When AuCu3OS (R3m) is calculated with PBE+U+D3 (remark: doubtful: it relaxed to a cell whose proportions differ from the given one's by over 8%), the B0 is 85 GPa.
We ran Stillinger-Weber (force field) on monoclinic Cd6SSe2Te3 (Cm) and found that its B0 is 48 GPa.